cubic Pd3In7 in Im-3m, Hf_In (7-fold site), 1/28 substitution; DFT (LDA) (remark: doubtful: it includes the strain energy of another functional's geometry); substitution energy: 0.6 eV
tetragonal LaMn2BSi2 in P4/mmm, Sn_Si, 1/8 substitution; MACE-MPA-0 (machine-learned potential); substitution energy: 1.0 eV
rhombohedral GaAl3As4 in R3m, Sn_Al (site 4 of 6), 1/18 substitution; DFT (LDA) (remark: doubtful: it includes the strain energy of another functional's geometry); substitution energy: 1.9 eV
trigonal Zr6PdBi2 in P31m, Cd_Bi, 1/6 substitution; MS-B86bl (remark: doubtful: it includes the strain energy of another functional's geometry); substitution energy: 1.4 eV
trigonal MoMnGaC in P-3m1, Ge_Ga, 1/8 substitution; PET-OMat-S (machine-learned potential); substitution energy: 0.2 eV
hexagonal BaMg6Zn4 in P-6m2, In_Zn (8-fold site), 1/12 substitution; PET-MAD-S 1.6 (machine-learned potential); substitution energy: -0.4 eV
tetragonal AgGa6Sn in P4/mmm, Au_Ag, 1/4 substitution; DFT-r2SCAN; substitution energy: -0.3 eV
monoclinic TaCl4 in C2/m, Nb_Ta, 1/12 substitution; rVV10; substitution energy: 0.0 eV
monoclinic TiPtS2Se2 in Pm, I_Se (next to 1 Pt and 2 Ti), 1/8 substitution; PET-MAD-S 1.6 (machine-learned potential) (remark: doubtful: it includes the strain energy of another functional's geometry); substitution energy: 0.2 eV
tetragonal LaAu2Ge2 in I4/mmm, Ag_Au, 1/10 substitution; DFT-HSE06; substitution energy: 0.3 eV
monoclinic Ge6C in C2/m, As_Ge (site 5 of 6), 1/24 substitution; optB88-vdW (remark: doubtful: it includes the strain energy of another functional's geometry); substitution energy: 0.2 eV
BaZnSe2 in P42/m, Ga substituting for Zn, 1 in 8; DFT-r2SCAN; substitution energy: 1.6 eV
monoclinic Sc3Ti2TaN6 in C2/m, vanadium substitutional on Ti, 1/6 substitution; DFT-r2SCAN (remark: doubtful); substitution energy: 1.2 eV
rhombohedral Zr6CI12 in R-3, Te_I (3-fold site), 1/24 substitution; TM (remark: doubtful: it includes the strain energy of another functional's geometry); substitution energy: 0.5 eV
orthorhombic RbTe in Pbam, Ca_Rb, 1/16 substitution; DFT-PBEsol; substitution energy: -0.1 eV
orthorhombic SiSe2, Cd_Si, 1/12 substitution; r2SCAN+D3(BJ); substitution energy: 2.4 eV